compound  symmetry  case  method  remark  result
low-cristobalite SiO2(101) (single-silanol coverage: 4.9 nm⁻²)  -  band of the rock of CH3 bonded to N (mixed with the antisymmetric deformation of CH3 bonded to N; Si-N stretch of N bonded to two C and Si; the highest in wavenumber of 4 such; one mode per cell) at the reacting site after the step Hf-O-H* + SiH(NMe2)3 → Hf-O-SiH(NMe2)2* + HNMe2 (earlier: HfCl4 binds at O-H and loses Cl as HCl, then H2O replaces the grafted group's Cl with OH, releasing HCl (three times)), cell area 1.6 nm²  DFT-PBEsol  not checked against measurements; the product may have lower forms; rough, from few k-points  infrared band strength per cell, summed over the two in-plane axes 96 km/mol
a-InGaZnO4 functionalized with OH at 6.9 groups/nm²  -  surface Ga atom (bonded to 3 O, and to N of the adsorbate; 1.1 Å below the adsorbate-free surface's top heavy atom) beside intact adsorbed SiH2(NEt2)2, coverage = 0.43/nm2  r2SCAN ΔSCF on r2SCAN+rVV10 geometries  its lab check passed, but had no case like this; one small patch, and a learned potential made the glass; the surface is metastable, as it has a lower form; at best metastable, as a reacted form is lower; a bond of the surface opens  binding energy offset of the gallium 2p3/2 photoemission peak from the substrate's own peak 0.50 eV; Ga 2p3/2 initial-state shift vs. the substrate line 0.30 eV; final-state (screening) contribution to the Ga 2p3/2 binding energy shift from the substrate line 0.20 eV
a single Mn adatom on Pt(100)  -  -  DFT-PBEsol  the same calculation in r2SCAN+rVV10 missed its lab check on metal adatoms  E_ads (vs. isolated atom, negative = bound) -5.209 eV
wurtzite AlN with Be on 12.5% of the cation sites and Zr on 12.5% of the cation sites  -  stress-free, one quasi-random Al36Be6Zr6N48 cell, uniform polarization reversal through the layered hexagonal structure  DFT (LDA)  not checked against measurements  energy barrier to polarisation reversal, ΔEb 138.5 meV per formula unit; energy of the switched state referenced to the as-built state, dopants staying on the same sites -2.4 meV per formula unit; half the switched polarization along c 121.3 μC cm⁻²
amorphous indium gallium oxide with an atomic In:Ga ratio of 1:2  -  O atom (neighbours Ga at 1.81 Å (which has 4 O), Ga at 1.87 Å (4 O), In at 2.17 Å (4 O); 2.36 Å from the defect) at interstitial H (charge -1; as H on metal; nearest metals Ga at 1.8 Å, In at 2.0 Å, In at 2.7 Å, Ga at 3.2 Å and In at 3.4 Å)  HSE06 on r2SCAN geometries  such values missed their lab check; a learned potential made the glass; usually not the lowest form at this charge  C_Q (e²qQ/h) of ¹⁷O 5.10 MHz; electric-field-gradient (EFG) asymmetry η 0.42
aminated monoclinic HfO2(001) with surface densities of 3.8 bridging NH2/nm² and 3.8 bridging OH/nm²  -  band of the scissor of NH2 bonded to two Hf (3 modes per cell) at the reacting site before the step N-H* + HfCl4 → N-HfCl3* + HCl, cell area 1.1 nm²  DFT-PBEsol  such values missed their lab check in r2SCAN+rVV10  harmonic vibrational frequency (intensity-weighted average) 1488 cm^-1
IrO2  P42/mnm  Fe on O's site  PBEsol on r2SCAN geometries  not checked against measurements  solution energy of Fe relative to bulk Fe and O2 4.71 eV
a shorted capacitor of polar (Pca21) Hf0.5Zr0.5O2 (111) between Pt(111) electrodes  -  6 cation planes thick, ordered alloy, fcc Pt strained to fit the film, abrupt single-domain model, polarization counted from cubic fluorite, with 1/2 O removed for each outermost cation at its top interface, at the top electrode  PBEsol on r2SCAN+rVV10 geometries  the same calculation in r2SCAN+rVV10 missed its lab check; an electrode reconstructed; includes any change in the interface's bonding  ΔΦB for electrons (P away from electrode − P toward electrode) -0.06 eV
VN  P-6m2  zinc impurity atoms dissolved, Δμi ≤ 0 and vacancy E_f ≥ 0 as the only bounds on the rich limits, no limits from other compounds  PBEsol on r2SCAN geometries  the same calculation in r2SCAN missed its lab check; a structure wasn't relaxed in its final electronic state; this route is in doubt  equilibrium activation energy Q for diffusion via V vacancies in the V-rich limit, measured from its lowest-energy site 7.06 eV; equilibrium activation energy for diffusion by the N vacancy mechanism, relative to its most stable site (V-rich limit) 5.34 eV; equilibrium activation energy for diffusion by the V vacancy mechanism, relative to its most stable site (N-rich limit) 4.31 eV; Q (V_N mechanism, equilibrium, N-rich, from the most stable site) 13.62 eV
Al3Hf  I4/mmm  free-standing 0.47 nm thick (112) film, D022 structure, 2 atomic layers, 300 K, current along [1-10]  DFT-r2SCAN  not checked against measurements  conductance per unit width in the ballistic limit (Fermi energy shifted by -0.2 eV) 3.28 G₀/nm; conductance per unit width in the ballistic limit (Fermi energy shifted by -0.1 eV) 2.40 G₀/nm; conductance per unit width in the ballistic limit (Fermi energy shifted by +0.1 eV) 2.44 G₀/nm; conductance per unit width in the ballistic limit (Fermi energy shifted by +0.2 eV) 2.52 G₀/nm
In-doped diamond (Fd-3m) with [In] = 2.8×10²¹ cm⁻³ (1.56 at.% on C sites)  -  periodic neutral impurities, r2SCAN lattice of the undoped host  DFT-r2SCAN  -  mean lattice strain Δa/a on cell relaxation 1.540 %; dopant lattice expansion coefficient β = (Δa/a)/N 5.56 Å^3
GaAl3P4  P-43m  Sr on Al's site, an ordered alloy, with the pure elements as reservoirs  DFT-HSE06  not checked against measurements  defect formation energy E^f for a mid-gap Fermi level 2.08 eV; lowest-formation-energy charge state at midgap -1 e; formation energy E_f of the defect with charge +1 for a Fermi level at the top of the valence band 2.36 eV; formation energy E_f of the defect with charge 0 for a Fermi level at the top of the valence band 2.55 eV; formation energy E_f of the defect with charge -1 for a Fermi level at the top of the valence band 3.23 eV